Simulation summary

reaction CH3C(CH3)CHC(CH3)CH3* → Hdmpd* + H* on Ru(0001), Hdmpd: 2,4-dimethyl-1,3-pentadiene
functional: harmonic transition-state theory on optB88-vdW//rev-vdW-DF2
remark: the same calculation in rev-vdW-DF2 missed its lab check on barriers
log10 of the forward rate constant in s⁻¹ (200 °C): 8.7
log10 of the forward rate constant in s⁻¹ (300 °C): 9.4
log10 of the forward rate constant in s⁻¹ (400 °C): 10.0
log10 of the backward rate constant in s⁻¹ (300 °C, per site at unit coverages): 5.2